First-principles data

- bare Cu(100) slab, surface Cu atom (bonded to 8 Cu, and to Si of the adsorbate; level with the adsorbate-free surface's top heavy atom) beside reacted SiH2Cl2 (split into ClH2Si (on Cu) and Cl (on Cu)), surface coverage 0.99 nm⁻²: RPBE ΔSCF on r2SCAN+rVV10 geometries (remark: its lab check passed, but had no case like this; other products may be lower) Cu 2p3/2 core-level binding energy (CLBE, Fermi-level reference, aligned to one measured peak) 933.07 eV, binding energy offset of the copper 2p3/2 photoemission peak from the substrate's own peak 0.26 eV